tetragonal Ti2IrSi2(1 0 0) slab [P4/mbm, no. 127], 6.1 Å slab by HISS -> density of states within about 0.2 eV of the Fermi level 0.496 states/eV per atom